Simulation summary

Compound, Space group, Theory, Result
ReAlO4, Cmmm, "r2SCAN, for the best-conducting or the mean polarisation", "interband onset energy (interband ε₂ = 1, best-conducting or average polarisation) 0.35 eV"
Ni3FeB2, Fmm2, revTPSS, mass density 8.21 g/cm³; DOS at the Fermi level 0.44 per eV per atom